Formula; Symmetry; Method; Result; expt.
NaLiTiO₃; C2/m, No. 12; r2SCAN; heat of formation -2.76 eV per atom; -
ZrTiOs₂; Fm3̄m, No. 225; r2SCAN; net magnetic moment μ 0.00 μB/atom; -
Li₂CaGeO₄; I4̄2m, No. 121; HSE06; theoretical minimum direct band gap 6.22 eV; -
NaLaS2; P-3m1; r2SCAN+rVV10; "ρ_calc 3.69 g/cm3; signed distance to the hull of all other phases (positive above) 30 meV per atom; cohesive energy 4.98 eV per atom"; -
Ba₂CuO₄; I4/mmm, No. 139; r2SCAN+rVV10; "ρ_calc 6.52 g/cm3; signed distance to the hull of all other phases (positive above) 50 meV per atom; cohesive energy 4.84 eV per atom; N(E_F) 0.35 per eV per atom"; -
GeSe2; Fdd2; DD-r2SCANH with spin-orbit coupling; theoretical energy gap 2.94 eV; GeSe2 (amorphous): optical gap 2.24 eV (298 K, approximate)
ZnGaAsTe; Pmm2, No. 25; r2SCAN+rVV10; "ρ_calc 5.57 g/cm3; signed distance to the hull of all other phases (positive above) 34 meV per atom; cohesive energy 3.02 eV per atom"; -
KSi₂N₃; Cmc2₁, No. 36; a learned potential, quasi-harmonic to first order, on a structure that the potential relaxed and DFT didn't; coefficient of linear thermal expansion parallel to c at 300 K (machine learning force field) 3.8 10⁻⁶/K; -
NaSr3BiO6; R-3c; r2SCAN; net magnetic moment μ 0.00 μB/atom; -
löllingite (FeAs₂); -; r2SCAN+rVV10; net magnetic moment μ 0.00 μB/atom; -
RuRh₂AgZn₄; I4/mmm, No. 139; r2SCAN; net magnetic moment μ 0.00 μB/atom; -
FrTaCl₆; R3̄, No. 148; HSEsol; theoretical energy gap 4.07 eV; -
CsEuCl3; Pnma; PBE; "ρ_calc 3.62 g/cm3; signed distance to the hull of all other phases (positive above) -17 meV per atom; cohesive energy 3.68 eV per atom"; -
CsAgHg₂I₆; P1, No. 1; r2SCAN+rVV10; net magnetic moment μ 0.00 μB/atom; -
CaGd₂O₄; Fd3̄m, No. 227; r2SCAN; heat of formation -3.50 eV per atom; -
K₂OsCl₄F₂; I4/mmm, No. 139; r2SCAN+rVV10; "ρ_calc 3.68 g/cm3; signed distance to the hull of all other phases (positive above) 1 meV per atom; cohesive energy 3.77 eV per atom"; -